Computed values

We ran r2SCAN+rVV10 on the reaction Si-CH3 + H2 → Si-H + CH4 of one molecule with one Si-CH3 bond in methylated silica glass (SiCOH) with three Si atoms for every two methyl groups (simulation cell Si27C18O45H54) (one representative 1.84 Å Si–C bond, first shell of attacked Si: 3 O + 1 C, of leaving C: 3 H + 1 Si at 110°, 110° and 111° from the bond, values for the reacted structure) (remark: the glass is a bond-switching model) and found that its Bader charge of the attacked Si is 3.12 e and its Bader charge of the molecule's attacking H is -0.67 e.
We ran r2SCAN+rVV10 on the reaction Si-C + H2S → Si-SH + H-C of one molecule with one Si-C bond in hydrogenated amorphous silicon carbonitride (SiCN:H) with 39% H (modelled as Si36N22C28H54) (at one 1.9 Å bond picked as typical, with the attacked Si bonded to 1 N and 3 C, and the leaving C to 1 H and 3 Si at angles of 104°, 110° and 121° to the bond, in the product) (remark: the glass is a bond-switching model) and found that its Bader charge of the attacked Si is 2.71 e, its Bader charge of the leaving C is -1.35 e, its Bader charge of the molecule's S is -0.70 e and its Bader charge of the transferred H is -0.12 e.
When the reaction Si-O + H2O → Si-OH + H-O of one molecule with one Si-O bond in Si28B6P4O75 model of BPSG with three B and two P for every 14 Si (at one 1.65 Å bond picked for a low product, with the attacked Si bonded to 4 O, and the leaving O to 1 P and 1 Si at an angle of 137° to the bond, with the molecule beside it, before it reacts) is calculated with r2SCAN+rVV10 (remark: the glass is a bond-switching model), the Bader charge of the attacked Si is 3.27 e, the Bader charge of the leaving O is -1.59 e, the Bader charge of the molecule's O is -1.28 e and the Bader charge of the transferred H is 0.63 e.
When the reaction Si-F + H2O → Si-OH + HF of one molecule with one Si-F bond in Si36F8O68 model of FSG (SiOF) containing 7 atom % F (at one 1.58 Å bond picked as typical, with the attacked Si bonded to F at 1.58, O at 1.60, O at 1.60 and O at 1.63 Å, and the leaving F to 1 Si, before the molecule comes) is calculated with r2SCAN+rVV10 (remark: the glass is a bond-switching model), the Bader charge of the attacked Si is 3.27 e and the Bader charge of the leaving F is -0.84 e.
We ran r2SCAN+rVV10 on the reaction Si-N + H2 → Si-H + H-N of one molecule with one Si-N bond in a-SiN:H with 20 at.% H (Si44N62H26 model) (at the transition state for one representative 1.71 Å Si–N bond, attacked Si coordinated by 4 N, leaving N by 3 Si at 111° and 131° to that bond) (remark: the glass is a bond-switching model; other bonds change too; the highest of 2 saddles; the attacked bond doesn't fully break) and found that its Bader charge of the attacked Si is 3.07 e, its Bader charge of the leaving N is -2.14 e, its Bader charge of the molecule's attacking H is -0.61 e and its Bader charge of the transferred H is 0.40 e.
We ran r2SCAN+rVV10 on the reaction Si-N + H2O → Si-OH + H-N of one molecule with one Si-N bond in hydrogenated amorphous silicon carbonitride (SiCN:H) with 21% H (modelled as Si46N32C26H28) (at one 1.79 Å bond picked as typical, with the attacked Si bonded to 4 N, and the leaving N to 3 Si at angles of 115° and 124° to the bond, with the molecule beside it, before it reacts) (remark: the glass is a bond-switching model; other bonds change too) and found that its Bader charge of the attacked Si is 3.01 e, its Bader charge of the leaving N is -2.28 e, its Bader charge of the molecule's O is -1.37 e and its Bader charge of the transferred H is 0.63 e.
We ran r2SCAN+rVV10 on the reaction Si-Si + H2 → Si-H + H-Si of one molecule with one Si-Si bond in hydrogenated amorphous silicon carbide (SiC:H) with 42% H (modelled as Si40C44H60) (at one 2.4 Å bond picked for a low transition state, with the attacked Si bonded to 3 C and 1 Si, and the leaving Si to 3 C and 1 Si at angles of 96°, 101° and 118° to the bond, in the product) (remark: the glass is a bond-switching model) and found that its Bader charge of the attacked Si is 2.77 e, its Bader charge of the leaving Si is 2.70 e, its Bader charge of the molecule's attacking H is -0.69 e and its Bader charge of the transferred H is -0.68 e.
When the reaction Si-N + HBr → Si-Br + H-N of one molecule with one Si-N bond in non-crystalline Si2N2O (at one 1.72 Å bond picked for a low transition state, with the attacked Si bonded to 1 O and 3 N, and the leaving N to 3 Si at angles of 87° and 122° to the bond, at the transition state) is calculated with r2SCAN+rVV10 (remark: a learned potential made the glass; the highest of 2 saddles; the attacked bond doesn't fully break), the Bader charge of the attacked Si is 3.13 e, the Bader charge of the leaving N is -2.19 e, the Bader charge of the molecule's Br is -0.42 e and the Bader charge of the transferred H is 0.30 e.
We ran r2SCAN+rVV10 on the reaction Si-C + H2O → Si-OH + H-C of one molecule with one Si-C bond in Si40O40N18C10H14 model of amorphous SiOCN with 11 at.% hydrogen (at one 1.88 Å bond picked as typical, with the attacked Si bonded to 2 O, 1 N and 1 C, and the leaving C to 2 H and 2 Si at angles of 106°, 106° and 129° to the bond, with the molecule beside it, before it reacts) (remark: the glass is a bond-switching model) and found that its Bader charge of the attacked Si is 3.11 e, its Bader charge of the leaving C is -1.48 e, its Bader charge of the molecule's O is -1.26 e and its Bader charge of the transferred H is 0.64 e.
When the reaction Si-N + HF → Si-F + H-N of one molecule with one Si-N bond in non-crystalline Hf2Si2O5N2 (at one 1.69 Å bond picked for a low transition state, with the attacked Si bonded to 3 O and 1 N, and the leaving N to 1 Si and 3 Hf at angles of 95°, 97° and 138° to the bond, before the molecule comes) is calculated with r2SCAN+rVV10 (remark: a learned potential made the glass), the Bader charge of the attacked Si is 3.18 e and the Bader charge of the leaving N is -1.96 e.
We ran r2SCAN+rVV10 on the reaction Si-O + HF → Si-F + H-O of one molecule with one Si-O bond in amorphous Si4O5N2 (at one 1.62 Å bond picked as typical, with the attacked Si bonded to 4 O, and the leaving O to 2 Si at an angle of 131° to the bond, at the transition state) (remark: a learned potential made the glass) and found that its Bader charge of the attacked Si is 3.27 e, its Bader charge of the leaving O is -1.56 e, its Bader charge of the molecule's F is -0.82 e and its Bader charge of the transferred H is 0.70 e.
We ran r2SCAN+rVV10 on the reaction Si-O + NH3 → Si-NH2 + H-O of one molecule with one Si-O bond in amorphous SiO2 structure of typical density obtained via bond-switching moves (reactant geometry with the molecule by one typical bond, r(Si–O) = 1.62 Å, θ(Si–O–Si) = 157°, CN(attacked Si) = 4 O, CN(leaving O) = 2 Si) (remark: the glass is a bond-switching model) and found that its Bader charge of the attacked Si is 3.27 e, its Bader charge of the leaving O is -1.65 e, its Bader charge of the molecule's N is -1.20 e and its Bader charge of the transferred H is 0.42 e.
We ran r2SCAN+rVV10 on the reaction Si-OH + H2O → Si-OH + H2O of one molecule with one Si-OH bond in a-SiO2 with OH:Si = 1:6 (Si36O75H6 cell) (at one 1.62 Å bond picked for a low transition state, with the attacked Si bonded to 4 O, and the leaving O to 1 H and 1 Si at an angle of 114° to the bond, before the molecule comes) (remark: the glass is a bond-switching model) and found that its Bader charge of the attacked Si is 3.25 e and its Bader charge of the leaving O is -1.46 e.
We ran r2SCAN+rVV10 on the reaction Si-O + H2O → Si-OH + H-O of one molecule with one Si-O bond in OSG network (SiCOH) of composition Si32C16O48H32 whose bridging units are 25% CH2 (in the activated complex formed at one typical bond 1.64 Å long, with 2 O and 2 C around the attacked silicon and 2 Si around the outgoing oxygen at 131° to the bond) (remark: the glass is a bond-switching model; the highest of 2 saddles) and found that its Bader charge of the attacked Si is 3.02 e, its Bader charge of the leaving O is -1.45 e, its Bader charge of the molecule's O is -1.42 e and its Bader charge of the transferred H is 0.66 e.
We ran r2SCAN+rVV10 on the reaction Si-N + NH3 → Si-NH2 + H-N of one molecule with one Si-N bond in non-crystalline Si3N4 (at the transition state for one representative 1.74 Å Si–N bond, attacked Si coordinated by 4 N, leaving N by 3 Si at 118° and 124° to that bond) (remark: a learned potential made the glass; other bonds change too; the highest of 2 saddles; the attacked bond doesn't fully break; a higher saddle may lie on the way) and found that its Bader charge of the attacked Si is 3.05 e, its Bader charge of the leaving N is -2.11 e, its Bader charge of the molecule's N is -1.60 e and its Bader charge of the transferred H is 0.49 e.
We ran r2SCAN+rVV10 on the reaction Si-N + HF → Si-F + H-N of one molecule with one Si-N bond in Si28B24N54C8H10 model of amorphous SiBCN with 8 at.% hydrogen (at one 1.8 Å bond picked for a low transition state, with the attacked Si bonded to 3 N and 1 C, and the leaving N to 3 Si at angles of 100° and 107° to the bond, at the transition state) (remark: the glass is a bond-switching model; the attacked bond doesn't fully break) and found that its Bader charge of the attacked Si is 2.98 e, its Bader charge of the leaving N is -2.10 e, its Bader charge of the molecule's F is -0.82 e and its Bader charge of the transferred H is 0.58 e.